With DD-RSH-CAM, we obtain for Bi on Si's site in ZrSiO4 (I41/amd) (remark: spin-orbit coupling matters here, and is left out; this method missed its lab check) a charge-state transition level (+/0) referenced to the VBM of 3.69 eV, a charge-state transition level (+/0) under the CBM of 4.31 eV, a charge-state transition level (0/-) referenced to the VBM of 3.99 eV and a charge-state transition level (0/-) under the CBM of 4.01 eV.
With hybrid DFT (HSE06), we obtain for a tantalum substitutional on tin (Ta_{Sn}) in α-SnO (remark: an unsure finite-size correction; spin-orbit coupling matters here, and is left out; less sure for a partly filled d or f shell; a charge may not be stable; this method missed its lab check) a charge-state transition level (2+/+) referenced to the VBM of 0.15 eV and a charge-state transition level (2+/+) under the CBM of 0.19 eV.
Calculations on a platinum substitutional on zirconium (Pt_{Zr}) in ordered Hf0.5Zr0.5O2 (#2) (alloy with ordered site occupancies) with G0W0 from r²SCAN + r²SCAN relaxation energies (remark: spin-orbit coupling matters here, and is left out; less sure for a partly filled d or f shell; a lower state may be missing; the carriers may be the host's own; a charge may not be stable; the host's gap may be too narrow; not converged with the cell's size; not checked against measurements) yield a charge-state transition level (2+/+) referenced to the VBM of 0.25 eV.
With HSE06 + a hydrogenic model with r²SCAN's band mass, we obtain for a zinc substitutional on gallium (Zn_{Ga}) in ordered Ga0.5Al0.5Sb (#115) (alloy with ordered site occupancies) (remark: spin-orbit coupling matters here, and is left out; not checked against measurements) a charge-state transition level (0/-) referenced to the VBM of 0.02 eV and a charge-state transition level (0/-) under the CBM of 1.07 eV.
With DD-r²SCAN, we obtain for an iron substitutional on zirconium (Fe_{Zr}) in monoclinic ZrO2 (spin state with total moment 4 μB for defect charge 0 and 5 μB for defect charge -1) (remark: the spin is unsure) a charge-state transition level (0/-) referenced to the VBM of 0.99 eV and a charge-state transition level (0/-) under the CBM of 5.02 eV.
With PBEsol on r²SCAN geometries, we obtain for a single interstitial Rh atom in a-CaMgSi2O6 (cell average, taking the minimum-energy configuration from each cell) (remark: not checked against measurements; a learned potential made the glass) a charge-state transition level (3+/2+) referenced to the VBM of 1.42 eV and a charge-state transition level (0/-) referenced to the VBM of 2.29 eV.
With r²SCAN with HSE06 band edges, we obtain for a phosphorus substitutional on magnesium (P_{Mg}) in ordered Mg0.125Zn0.875Se (#216) (alloy with ordered site occupancies) (remark: the host's gap may be too narrow) a charge-state transition level (+/0) referenced to the VBM of 1.65 eV, a charge-state transition level (+/0) under the CBM of 0.84 eV, a charge-state transition level (0/-) referenced to the VBM of 2.19 eV and a charge-state transition level (0/-) under the CBM of 0.30 eV.
Calculations on a rhodium substitutional on gallium (Rh_{Ga}) in GaInZnO4 (#160) with hybrid DFT (HSE06) (remark: less sure for a partly filled d or f shell; a charge may not be stable; the host's gap may be too narrow) yield a charge-state transition level (2+/+) referenced to the VBM of 0.17 eV.
Calculations on a zinc substitutional on hafnium (Zn_{Hf}) in zircon-type HfSiO4 (spin state with total moment 1 μB for defect charge +1 and 0 μB for defect charge 0) with DD-r²SCAN (remark: the same atoms are lower as another defect) yield a charge-state transition level (+/0) referenced to the VBM of 1.30 eV and a charge-state transition level (+/0) under the CBM of 7.28 eV.
With dielectric-dependent range-separated hybrid r²SCAN, we obtain for F on Se's site in free-standing monolayer WSe2 (2H) under 2% biaxial compression (remark: such values missed their lab check) a charge-state transition level (+/0) referenced to the VBM of 1.32 eV, a charge-state transition level (+/0) under the CBM of 1.34 eV, a Fermi-level position of the +1/0 charge-state transition, with the vacuum level as zero of -4.37 eV, a charge-state transition level (0/-) referenced to the VBM of 2.11 eV, a charge-state transition level (0/-) under the CBM of 0.56 eV and a Fermi-level position of the 0/-1 charge-state transition, with the vacuum level as zero of -3.59 eV.
Calculations on an extra tin atom in phosphosilicate glass with a 1:8 P-to-Si ratio (cell average, taking the minimum-energy configuration from each cell) with HSE06 on r²SCAN geometries (remark: not checked against measurements; the glass is a bond-switching model) yield a charge-state transition level (2+/0) referenced to the VBM of 3.51 eV.
With DD-r²SCAN, we obtain for a scandium substitutional on cerium (Sc_{Ce}) in ceria (CeO2) (#225) (spin state with total moment 2 μB for defect charge +1 and 1 μB for defect charge 0) (remark: the same atoms are lower as another defect; the host itself traps this carrier about as well) a charge-state transition level (+/0) referenced to the VBM of 0.85 eV and a charge-state transition level (+/0) under the CBM of 2.74 eV.
With hybrid DFT (HSE06), we obtain for Br on O's site in β-Ga2O3 (C2/m) (on the 4i site with 3 Ga neighbours at a mean 1.91 Å) (remark: a charge may not be stable; the carriers may be the host's own; the host's gap may be too narrow; this method missed its lab check) a charge-state transition level (2+/+) referenced to the VBM of 0.05 eV.
With DD-r²SCAN, we obtain for a sodium–sodium defect pair (Na_{Zn}–Na_{Zn}) in zinc-blende ZnS (lowest formation energy configuration for each q) (remark: the pair may not be bound; not checked against measurements) a charge-state transition level (0/2-) referenced to the VBM of 1.18 eV, a ∂(ε(0/-2) − E_VBM)/∂P of 8 meV/GPa and a ∂(E_CBM − ε(0/-2))/∂P of 54 meV/GPa.
With hybrid DFT (HSE06), we obtain for a vacancy–scandium defect pair (V_{O}–Sc_{Hf}) in ferroelectric orthorhombic HfO2 (lowest formation energy configuration for each q) (remark: its two charges lie on unlike sites or axes; not checked against measurements) a charge-state transition level (0/-) referenced to the VBM of 4.33 eV, a ∂(ε(0/-1) − E_VBM)/∂P of -5 meV/GPa and a ∂(E_CBM − ε(0/-1))/∂P of 14 meV/GPa.
With r²SCAN with HSE06 band edges + a polaron self-interaction correction, we obtain for a silver substitutional on indium (Ag_{In}) in ordered In0.25Al0.75P (#215) (alloy with ordered site occupancies) (remark: less sure for a partly filled d or f shell; may be too deep; the host's gap may be too narrow) a charge-state transition level (-/2-) referenced to the VBM of 1.41 eV and a charge-state transition level (-/2-) under the CBM of 0.99 eV.
With HSE06 on r²SCAN geometries, we obtain for an extra Mg atom in borosilicate glass with four B to 15 Si (cell average, taking the minimum-energy configuration from each cell) (remark: not checked against measurements; the glass is a bond-switching model) a charge-state transition level (2+/0) referenced to the VBM of 4.38 eV.
With hybrid DFT (HSE06), we obtain for Ca on Hf's site in 1T-HfS2 (P-3m1) (remark: may be too deep; not converged with the cell's size; a charge may not be stable) a charge-state transition level (0/-) referenced to the VBM of 0.10 eV, a charge-state transition level (0/-) under the CBM of 1.76 eV, a charge-state transition level (-/2-) referenced to the VBM of 0.33 eV and a charge-state transition level (-/2-) under the CBM of 1.54 eV.
Calculations on Fe_Mo–V_Te complex in free-standing monolayer 2H-MoTe2 with rev-vdW-DF2 (remark: such values missed their lab check) yield a charge-state transition level (+/0) referenced to the VBM of -0.11 eV, a charge-state transition level (+/0) under the CBM of 1.22 eV, a Fermi-level position of the +1/0 charge-state transition, with the vacuum level as zero of -5.19 eV, a charge-state transition level (0/-) referenced to the VBM of 0.50 eV, a charge-state transition level (0/-) under the CBM of 0.60 eV and a Fermi-level position of the 0/-1 charge-state transition, with the vacuum level as zero of -4.58 eV.
Calculations on a magnesium–hafnium defect pair (Mg_{Al}–Hf_{Al}) in sapphire (Al2O3) (lowest formation energy configuration for each q) with HSEsol (remark: not checked against measurements) yield a charge-state transition level (+/0) referenced to the VBM of 0.34 eV, a ∂(ε(+1/0) − E_VBM)/∂P of -7 meV/GPa and a ∂(E_CBM − ε(+1/0))/∂P of 56 meV/GPa.
With DD-RSH-CAM, we obtain for interstitial hydrogen (H_{i}) in ordered Mg0.5Zn0.5Se (#115) (alloy with ordered site occupancies) (remark: a lower state may be missing; this method missed its lab check) a charge-state transition level (+/-) referenced to the VBM of 2.28 eV and a charge-state transition level (+/-) under the CBM of 1.48 eV.
With DD-r²SCAN, we obtain for a phosphorus–phosphorus defect pair (P_{Si}–P_{Si}) in quartz (SiO2) (#154) (spin state with total moment 1 μB for defect charge +1 and 0 μB for defect charge 0) (remark: one charge is never the lowest (negative U)) a charge-state transition level (+/0) referenced to the VBM of 5.47 eV and a charge-state transition level (+/0) under the CBM of 5.11 eV.
With DFT (r2SCAN), we obtain for Be on B's site next to C on As's site in cubic BAs (F-43m) (in its lowest form at each charge) (remark: the pair may not be bound; not checked against measurements) a charge-state transition level (-/2-) referenced to the VBM of 0.34 eV, a ∂(ε(-1/-2) − E_VBM)/∂P of -1 meV/GPa and a ∂(E_CBM − ε(-1/-2))/∂P of -6 meV/GPa.
Calculations on a palladium substitutional on aluminum (Pd_{Al}) in ordered Sc0.125Al0.875N (#8) (alloy with ordered site occupancy, 2a crystallographic site with 4 adjacent nitrogen atoms, 1.91 Å away on average) with hybrid DFT (HSE06) (remark: less sure for a partly filled d or f shell; the host's gap may be too narrow) yield a charge-state transition level (2+/+) referenced to the VBM of 0.51 eV, a charge-state transition level (2+/+) under the CBM of 4.83 eV, a charge-state transition level (+/0) referenced to the VBM of 1.35 eV, a charge-state transition level (+/0) under the CBM of 4.00 eV, a charge-state transition level (0/-) referenced to the VBM of 2.15 eV and a charge-state transition level (0/-) under the CBM of 3.20 eV.
With r²SCAN+rVV10 + spin-orbit coupling, we obtain for one Cl adatom on unsupported puckered single-layer GeSe (remark: such values missed their lab check) a charge-state transition level (+/-) referenced to the VBM of 0.44 eV, a charge-state transition level (+/-) under the CBM of 1.13 eV and a Fermi-level position of the +1/-1 charge-state transition, with the vacuum level as zero of -4.53 eV.
Calculations on the V_S–Zn_Sn defect complex in free-standing 1L 1T-SnS2 with dielectric-dependent range-separated hybrid r²SCAN (remark: a charge is only barely stable; such values missed their lab check) yield a charge-state transition level (-/2-) referenced to the VBM of 3.47 eV, a charge-state transition level (-/2-) under the CBM of 0.12 eV and a Fermi-level position of the -1/-2 charge-state transition, with the vacuum level as zero of -4.56 eV.
With r²SCAN with HSE06 band edges, we obtain for interstitial tungsten (W_{i}) in cubic Sc2O3 (remark: a lower state may be missing; spin-orbit coupling matters here, and is left out; less sure for a partly filled d or f shell; the host's gap may be too narrow) a charge-state transition level (+/0) referenced to the VBM of 4.18 eV and a charge-state transition level (+/0) under the CBM of 1.51 eV.
With hybrid DFT (HSE06), we obtain for a copper–zinc defect pair (Cu_{i}–Zn_{Si}) in diamond cubic Si (#227) (spin state with total moment 1 μB for defect charge 0 and 0 μB for defect charge -1) a charge-state transition level (0/-) referenced to the VBM of 0.36 eV and a charge-state transition level (0/-) under the CBM of 0.78 eV.
Calculations on a single Ti adatom on a free-standing WS2 (2H) monolayer at 2% biaxial compression with r²SCAN+rVV10 + spin-orbit coupling (remark: such values missed their lab check) yield a charge-state transition level (2+/+) referenced to the VBM of -0.33 eV, a charge-state transition level (2+/+) under the CBM of 2.09 eV and a Fermi-level position of the +2/+1 charge-state transition, with the vacuum level as zero of -5.98 eV.
Calculations on interstitial ruthenium (Ru_{i}) in ordered GeSe0.25S0.75 (#2) (alloy with ordered site occupancies) with DD-RSH-CAM (remark: a lower state may be missing; less sure for a partly filled d or f shell; a charge may not be stable; this method missed its lab check) yield a charge-state transition level (2+/+) referenced to the VBM of 0.71 eV, a charge-state transition level (2+/+) under the CBM of 0.87 eV, a charge-state transition level (+/0) referenced to the VBM of 0.88 eV, a charge-state transition level (+/0) under the CBM of 0.69 eV, a charge-state transition level (0/-) referenced to the VBM of 0.93 eV and a charge-state transition level (0/-) under the CBM of 0.64 eV.
With DFT (r2SCAN), we obtain for a zinc–aluminum defect pair (Zn_{Sn}–Al_{Sn}) in tetragonal rutile SnO2 (lowest formation energy configuration for each q) (remark: the pair may not be bound; not checked against measurements) a charge-state transition level (2-/3-) referenced to the VBM of 1.29 eV, a ∂(ε(-2/-3) − E_VBM)/∂P of 8 meV/GPa and a ∂(E_CBM − ε(-2/-3))/∂P of 45 meV/GPa.
With DD-RSH-CAM, we obtain for a fluorine substitutional on phosphorus (F_{P}) in cubic GaP (remark: a charge may not be stable) a charge-state transition level (0/2-) referenced to the VBM of 2.03 eV and a charge-state transition level (0/2-) under the CBM of 0.29 eV.